Calculated properties

Mg9La2Ca in R-3m was studied in r²SCAN, where its position of the reflectivity dip equals 520 nm and its R_min at the reflectivity dip equals 63 %.
Au2AgSc3 in P4/mmm was studied in r²SCAN, where its position of the reflectivity dip equals 520 nm and its R_min at the reflectivity dip equals 25 %.
Within r2SCAN+rVV10, Y3La5P8 in R-3m is found to have a position of the reflectivity dip of 490 nm and a R_min at the reflectivity dip of 31 %.
Within r2SCAN+rVV10, HgGeSb2 in I-42d is found to have a position of the reflectivity dip of 660 nm and a R_min at the reflectivity dip of 39 %.